DFT results

- cubic Li3(NH3)12AsSe4 [I-43m]: r2SCAN+rVV10 hydrostatic pressure coefficient of the energy gap 114 meV/GPa, computed bandgap volume deformation potential αV -1.75 eV, computed rate of change of the minimum vertical gap with the natural logarithm of volume -1.71 eV, bulk modulus B 15.3 GPa
- alpha-quartz BeF2: r2SCAN hydrostatic pressure coefficient of the energy gap 165 meV/GPa, computed bandgap volume deformation potential αV -4.00 eV, computed rate of change of the minimum vertical gap with the natural logarithm of volume -3.45 eV, bulk modulus B 24.3 GPa [experimental value: BeF2 (amorphous): bulk modulus 19 GPa (adiabatic)]
- orthorhombic CuMg14AlO16 [Pmmm]: r2SCAN hydrostatic pressure coefficient of the energy gap 27.7 meV/GPa, computed bandgap volume deformation potential αV -4.64 eV, bulk modulus B 168 GPa
- Sb2AsS2 [C2/m]: r2SCAN+rVV10 hydrostatic pressure coefficient of the energy gap -102 meV/GPa, computed bandgap volume deformation potential αV 3.18 eV, computed rate of change of the minimum vertical gap with the natural logarithm of volume 2.97 eV, bulk modulus B 31.1 GPa
- orthorhombic BaIn2Se4 [Cccm]: r2SCAN+rVV10 hydrostatic pressure coefficient of the energy gap 35.0 meV/GPa, computed bandgap volume deformation potential αV -1.03 eV, computed rate of change of the minimum vertical gap with the natural logarithm of volume -1.04 eV, bulk modulus B 29.5 GPa
- Ba2CrNbO6 [P63/mmc]: r2SCAN+U hydrostatic pressure coefficient of the energy gap -21.9 meV/GPa, computed bandgap volume deformation potential αV 3.27 eV, computed rate of change of the minimum vertical gap with the natural logarithm of volume 2.98 eV, fractional change in magnetic moment per fractional change in volume 0.26, bulk modulus B 149 GPa
- trigonal CaZnSnF6 [P312]: r2SCAN hydrostatic pressure coefficient of the energy gap -85.9 meV/GPa, computed bandgap volume deformation potential αV 5.24 eV, computed rate of change of the minimum vertical gap with the natural logarithm of volume 5.20 eV, bulk modulus B 60.9 GPa
- monoclinic Ba2ZnO3 [C2/c]: r2SCAN hydrostatic pressure coefficient of the energy gap 47.3 meV/GPa, computed bandgap volume deformation potential αV -3.83 eV, computed rate of change of the minimum vertical gap with the natural logarithm of volume -3.95 eV, bulk modulus B 80.9 GPa